crystal, space group, system, theory, remark, result
4H-silicon carbide, -, "Ru interstitial, ground-state configuration in each charge state", r²SCAN, not checked against measurements, "lowest principal value of the elastic dipole (positive if it expands the crystal) (charge -1, Fermi level at the valence band top) 22.5 eV; middle principal value of the elastic dipole (positive if it expands the crystal) (charge -1, Fermi level at the valence band top) 24.7 eV; highest principal value of the elastic dipole (positive if it expands the crystal) (charge -1, Fermi level at the valence band top) 32.5 eV"
HfO2, Pca21, "interstitial Li, in the lowest form on its migration path", r²SCAN, not checked against measurements, "lowest principal value of the elastic dipole (positive if it expands the crystal) (charge +1, Fermi level at the valence band top) 3.1 eV; middle principal value of the elastic dipole (positive if it expands the crystal) (charge +1, Fermi level at the valence band top) 4.5 eV; highest principal value of the elastic dipole (positive if it expands the crystal) (charge +1, Fermi level at the valence band top) 11.6 eV"
wurtzite aluminum nitride, "P6_3mc, #186", "Hf–vacancy defect pair (Hf_Al–V_Al), ground-state configuration in each charge state", r²SCAN, not checked against measurements, "lowest principal value of the elastic dipole (positive if it expands the crystal) (charge -2, Fermi level at the valence band top) -12.4 eV; middle principal value of the elastic dipole (positive if it expands the crystal) (charge -2, Fermi level at the valence band top) 26.8 eV; highest principal value of the elastic dipole (positive if it expands the crystal) (charge -2, Fermi level at the valence band top) 29.9 eV"
diamond cubic silicon, -, "B interstitial, ground-state configuration in each charge state", HSE, -, "lowest principal value of the elastic dipole (positive if it expands the crystal) (charge +1, Fermi level at the valence band top) -3.8 eV; middle principal value of the elastic dipole (positive if it expands the crystal) (charge +1, Fermi level at the valence band top) -1.1 eV; highest principal value of the elastic dipole (positive if it expands the crystal) (charge +1, Fermi level at the valence band top) -1.1 eV"